Simulation summary

When Co4Pd3Pt3Ni2 [P1] is calculated with SevenNet-l3i5 (machine-learned potential), the E_form is 0.01 eV atom⁻¹. We ran GGA-PBEsol on a neutral Ga vacancy in Sc3GaO6 [Cmc2_1] (40 atoms per supercell, pure elements as reference) and found that its defect formation energy is 8.46 eV. We ran HSE on Hf substituting for Ti (site 1 of 2) in TiGeO4 [Pmmm] (1 in 8) and found that its calculated widest DOS gap near the Fermi level EF is 3.174 eV and its calculated gap between the highest occupied and lowest unoccupied levels is 3.174 eV. When MgCdPt3Si [R3m] is calculated with GGA-PBEsol, the calculated bandgap energy is 0.00 eV.